Simulation summary

| formula | symmetry | system | method | result |
|---|---|---|---|---|
| Pd₆IrPt | P4/mmm | - | HSEsol | density of states within about 0.2 eV of the Fermi level 0.854 states/eV per atom |
| K4NaLiB2P4 | Cm | - | r2SCAN+rVV10 | calculated band gap 2.10 eV |
| CIn4Cl6O | R3m | - | SCAN0 | calculated smallest direct gap 3.693 eV |
| A15 V₃Au | - | +2% uniaxial strain parallel to [110] | hybrid DFT (HSE06) | density of states within about 0.2 eV of the Fermi level 0.609 states/eV per atom |